First-principles data

compound & symmetry & method & result \\
\hline
orthorhombic YTaO$_{4}$ & Cmc2$_{1}$ & r²SCAN+SOC & hole-band spin splitting 2 meV; CB spin splitting 0.00 meV \\
Ca3La2Mg4 & P-3m1 & r2SCAN & lanthanum electric field gradient (V$_{zz}$) -0.16 ×10²¹ V/m²; electric field gradient asymmetry η at the lanthanum nucleus 0.00; magnitude of the La quadrupole coupling constant 0.792 MHz; highest zero-field quadrupole resonance frequency of the La nuclei 0.170 MHz \\
tetragonal Sr$_{2}$Ir$_{3}$AuGa$_{4}$ & P-4m2 & r2SCAN & mean net atomic charge of Sr from Bader analysis 1.42 e; mean net atomic charge of Ir from Bader analysis -1.28 e; mean net atomic charge of Au from Bader analysis -0.77 e; mean net atomic charge of Ga from Bader analysis 0.44 e \\
CsLiNd2S4 & Cmcm & r²SCAN+rVV10 & ΔE(VB1–VB2) 0.00 eV \\
tetragonal Ti$_{4}$CoZn & P4/mmm & r2SCAN & ρλ product along the least favorable axis 86.6 ×10⁻¹⁶ Ω m² \\
hexagonal Zr$_{3}$NiAu$_{2}$Al$_{3}$ & P-62m & r2SCAN & Re ε$_{r}$ at 633 nm wavelength 2.6; imaginary dielectric function ε$_{2}$(633 nm) 24 \\
hexagonal Sc$_{6}$RhBi$_{2}$ & P-62m & r2SCAN & ħω_p 1.91 eV; RMS Fermi velocity 2.45 ×10⁵ m/s; figure of merit ρ$_{0λ}$ 35.0 ×10⁻¹⁶ Ω m²; min. plasma freq. 1.37 eV; max. plasma freq. 2.69 eV; resistivity–mean free path product along the best axis 18.4 ×10⁻¹⁶ Ω m² \\
ScFe2In & Pmma & r2SCAN & mean net atomic charge of Sc from Bader analysis 1.48 e; mean net atomic charge of Fe from Bader analysis -0.39 e; mean net atomic charge of In from Bader analysis -0.69 e \\